Computed values

Q: What does HSE06 hybrid DFT give for Ba2AsTaO6 in Fm-3m?
A: The electron effective mass m* is 0.66 m_e.

Q: What does LAK give for As5 Ga6 Sb1 in No. 156?
A: The electron effective mass m* is 0.08 m_e.

Task: estimate the r2SCAN meta-GGA result for Ba2 Bi1 In1 O6 in No. 148.
Answer: electron effective mass m* 0.37 m_e

Q: What does DFT (PBEsol) give for B2 Ga1 N1 P2 in No. 156?
A: The electron effective mass m* is 0.24 m_e.

Q: What does AK13 give for Al4 N3 P1 in No. 215?
A: The electron effective mass m* is 0.22 m_e.

Q: What does r2SCAN+D3(BJ) give for Ba2 Bi2 O2 Te3 in No. 12 (remark: doubtful)?
A: The electron effective mass m* is 0.28 m_e.

Task: estimate the r2SCAN+rVV10 result for PbZnBr2I2 in C2/m.
Answer: electron effective mass m* 0.69 m_e

Q: What does HSE06 hybrid DFT give for Ga3AlSbAs3 in Pmm2?
A: The electron effective mass m* is 0.08 m_e.

Task: estimate the SG4 result for Hg1 Mg2 S8 Zn5 in No. 156.
Answer: electron effective mass m* 0.19 m_e

Q: What does r2SCAN meta-GGA give for Cd4Zn2Se3STe2 in C2?
A: The electron effective mass m* is 0.11 m_e.

Task: estimate the HSE12s result for Ag2 Au1 Cs4 Cu1 Te4 in No. 44.
Answer: electron effective mass m* 0.11 m_e

Task: estimate the MVS result for Br1 H1 I1 K1 in No. 6.
Answer: electron effective mass m* 0.42 m_e